Task: estimate the HSE06 result for a thin (010)-oriented layer of MoPt2Si2Ge (slab thickness of about 9 Å, surface indexed in the ordered cell).
Answer: calculated energy band gap 0.00 eV

Task: estimate the r2SCAN result for SrAg2TeS (Cmcm).
Answer: calculated energy band gap 1.16 eV

Task: estimate the HSE03 result for a thin (110)-oriented layer of Pd2AuZn (~9 Å thick).
Answer: calculated energy band gap 0.00 eV

Task: estimate the HSE06 result for Yb5Si3 (P63/mcm).
Answer: calculated energy band gap 0.00 eV

Task: estimate the r²SCAN+D4 result for the (11-20) face of InSiO3 (P-31m) (4.8-Å-thick slab).
Answer: calculated energy band gap 2.98 eV

Q: What does HSE06 give for the (100) surface of VAu3 (P4/nmm) (4.7 Å film)?
A: The calculated energy band gap is 0.00 eV.

Task: estimate the rVV10 result for a 2D sheet of dichlorodioxomolybdenum(VI) (Pmc21) (number of layers: 2).
Answer: calculated energy band gap 2.06 eV

Task: estimate the r2SCAN result for the (010) face of yttrium zirconate (C2/m) (14.1-Å-thick slab).
Answer: calculated energy band gap 4.25 eV

Q: What does PBEsol give for the (100) surface of Y2Ag2Sn (P4/mbm) (11.4 Å film)?
A: The calculated energy band gap is 0.00 eV.

Q: What does rVV10 give for a 2D sheet of CaTlI3 (P21/m) (number of layers: 3)?
A: The calculated energy band gap is 2.97 eV.

Task: estimate the PBEsol result for the (11-20) face of RbScGeCl6 (P312) (13.3-Å-thick slab).
Answer: calculated energy band gap 3.09 eV

Task: estimate the PBEsol+DMFT result for the (100) face of BaNi2Si (Pmmn) (8.0-Å-thick slab).
Answer: calculated energy band gap 0.00 eV